Computed values

formula & space group & case & method & atomic volume [Å3/atom] \\
\hline
Cu4ZnCdSi2S4Se4 & P1 & -1% uniaxial strain along [010] & DFT-r2SCAN & 20 \\